Calculated properties

With HSE06, we obtain for TiRuZnSn (I-4m2) (remark: doubtful: it includes the strain energy of another functional's geometry) an energy of formation of -0.34 eV/atom.
Calculations on KSbO<sub>2</sub> (C2/c, monoclinic) with PBEsol yield an energy of formation of -1.55 eV/atom.
With optPBE-vdW, we obtain for RbKMgGeO4 (I-4) an energy of formation of -2.21 eV/atom.
With PBEsol, we obtain for Si<sub>13</sub>C (I-4m2, tetragonal) an energy of formation of 0.12 eV/atom.
With PET-OMat-S (machine-learned potential), we obtain for PdBa<sub>2</sub>Ge (R3m, rhombohedral) an energy of formation of -0.57 eV/atom.
With optPBE-vdW, we obtain for Sn<sub>3</sub>TiS<sub>6</sub>Te<sub>2</sub> (P3m1, trigonal) an energy of formation of -0.57 eV/atom.
Calculations on Zn<sub>4</sub>RhSc (F-43m, cubic) with BLYP yield an energy of formation of -0.60 eV/atom.
With PBEsol, we obtain for SnCd<sub>4</sub>Te<sub>5</sub> (I4/mmm, tetragonal) an energy of formation of -0.27 eV/atom.
With PBEsol, we obtain for Al<sub>4</sub>PtGe (P4/mmm, tetragonal) an energy of formation of -0.46 eV/atom.
Calculations on Ag<sub>2</sub>BaSiSTe<sub>3</sub> (Cm, monoclinic) with PBEsol yield an energy of formation of -0.58 eV/atom.
With LDA, we obtain for AlRuY (P-6m2, hexagonal) an energy of formation of -0.41 eV/atom.
With r²SCAN, we obtain for TaTi2SiC4 (P3m1) an energy of formation of -0.25 eV/atom.